## tetragonal AuIn5Y [P4/mmm]
r²SCAN results
computed E_gap with SO coupling: 0.00 eV

## orthorhombic B2CrTa [Amm2]
r²SCAN results
computed E_gap with SO coupling: 0.00 eV

## tetragonal MgPt2Zn2 [P4/mbm]
r²SCAN results
computed E_gap with SO coupling: 0.00 eV

## rhombohedral B2F8Hg3 [R-3m]
HSE06 results
computed E_gap with SO coupling: 0.00 eV

## hexagonal Bi2In6Ni [P-62m]
HSE06 results
computed E_gap with SO coupling: 0.00 eV

## trigonal AsBiGaO6 [P-31c]
HSE06 results
computed E_gap with SO coupling: 0.00 eV

## hexagonal Ca2Sn (dicalcium stannide) [P63/mmc]
HSE06 results
computed E_gap with SO coupling: 0.00 eV
experiment: Ca2Sn (Pnma): band gap = 0.9 eV (298 K, from conductivity slope or optical absorption edge, not stated which)

## orthorhombic Hf2Pd3Ti [Cmmm]
r²SCAN results
computed E_gap with SO coupling: 0.00 eV

## orthorhombic Co2PtSc6 [Immm]
r²SCAN results
computed E_gap with SO coupling: 0.00 eV

## orthorhombic AlCu5Pt2 [Pbam]
r²SCAN results
computed E_gap with SO coupling: 0.00 eV

## tetragonal GaLaMgPt2 [I-4m2]
r²SCAN results
computed E_gap with SO coupling: 0.00 eV

## monoclinic NiPt5Se12 [C2/m]
HSE06 results
computed E_gap with SO coupling: 0.11 eV

## tetragonal Ge4La2Pt3Sc [P-4m2]
r²SCAN results
computed E_gap with SO coupling: 0.00 eV

## orthorhombic Cu3IrLa4 [Pmm2]
r²SCAN results
computed E_gap with SO coupling: 0.00 eV

## orthorhombic In5Pt3Sc2 [Cmc21]
r²SCAN results
computed E_gap with SO coupling: 0.00 eV

## Sc2SiTe [R-3m]
HSE06 results
computed E_gap with SO coupling: 0.00 eV

## tetragonal Tb5Tl3 [I4/mcm]
r²SCAN results
remark: 4f levels left out
computed E_gap with SO coupling: 0.00 eV

## Fr8I3Br4 [C2/m]
r²SCAN+rVV10 results
computed E_gap with SO coupling: 0.00 eV

## orthorhombic InPtSr2 [Amm2]
r²SCAN results
computed E_gap with SO coupling: 0.00 eV

## hexagonal IrNbZn [P-62m]
r²SCAN results
computed E_gap with SO coupling: 0.00 eV

## trigonal ordered Cs0.5K0.5HgSb0.5As0.5 [P3m1]
HSE06 results
computed E_gap with SO coupling: 0.00 eV

## orthorhombic CoISe [Pmmn]
r²SCAN+rVV10 results
computed E_gap with SO coupling: 0.00 eV

## hexagonal Ag3BaTe3 [P63/m]
r²SCAN+rVV10 results
computed E_gap with SO coupling: 0.00 eV

## Ta3PtN [Cmcm]
r²SCAN results
computed E_gap with SO coupling: 0.00 eV

## tetragonal Nb3SnTa4 [P4/mmm]
r²SCAN results
computed E_gap with SO coupling: 0.00 eV

## tetragonal Hf4MnRh3 [P4/mmm]
r²SCAN results
computed E_gap with SO coupling: 0.00 eV

## AuTe2I [Pmma]
HSE06 results
computed E_gap with SO coupling: 0.00 eV

## Ac4NiGa3O12 [I4/mmm]
HSE06 results
computed E_gap with SO coupling: 1.69 eV

## CaNi6Sb4 [P-6m2]
r²SCAN results
computed E_gap with SO coupling: 0.00 eV

## orthorhombic Au3Ba2Ga5 [Ibam]
r²SCAN results
computed E_gap with SO coupling: 0.00 eV

## tetragonal AlAuCu2 [I4/mmm]
r²SCAN results
computed E_gap with SO coupling: 0.00 eV

## monoclinic Ag3Au7Sn2 [P2/m]
r²SCAN results
computed E_gap with SO coupling: 0.00 eV